Calculated properties

Q: What does HSE06 ΔSCF on r2SCAN+rVV10 geometries give for an N atom (bonded to H, and to O and 2 Hf of the surface) of intact adsorbed NH on amorphous HfO2 with 6.7 OH per nm² (coverage 0.84 per nm²) (remark: not checked against measurements; one small patch, and a learned potential made the glass; a bond of the surface opens)?
A: The shift in N 1s core ionisation energy relative to nitrogen attached to 3 H in NH<sub>3</sub> gas is -2.05 eV.

Q: What does r2SCAN ΔSCF on r2SCAN+rVV10 geometries give for an N atom (in C6H19AlN3; bonded to H, 2 C and Al) of reacted Al(NMe2)3 (turned into C6H19AlN3 (with H from the slab, on O)) on dimerized Si(100) (2×1) fully covered by OH/H pairs, one per dimer, with the OH groups in line along one side of the row (at a coverage of 0.85/nm²) (remark: not checked against measurements; the surface is metastable, as it has a lower form; other products may be lower)?
A: The N 1s core-electron binding energy shift (ΔCEBE) from N bonded to 2 C and Al in an isolated Al(NMe2)3 molecule is 2.38 eV, the initial-state part of the N 1s shift (relative to N bonded to 2 C and Al in gaseous Al(NMe2)3) is 3.03 eV and the final-state (screening) part of the N 1s shift (relative to N bonded to 2 C and Al in gaseous Al(NMe2)3) is -0.65 eV.

Task: estimate the PBEsol ΔSCF on r2SCAN+rVV10 geometries result for an N atom (in C7H14HfN3; bonded to 2 C and Hf; accepting an H bond from O) of the adsorbed product of the step O-Hf(C5H5)(NMe2)2* + N2H4 → O-Hf(C5H5)(NMe2)(NHNH2)* + HNMe2 (earlier: HfCp(NMe2)3 binds at O-H and loses NMe2 as HNMe2) on α-cristobalite SiO<sub>2</sub>(101) slab with single (Q3) silanols at a coverage of 4.9 nm⁻² (at a coverage of 0.61/nm²) (remark: not checked against measurements; the product may have lower forms).
Answer: core-level N 1s binding-energy shift relative to N bonded to 2 C and Hf in gaseous HfCp(NMe2)3, a mean over 3 such atoms 0.66 eV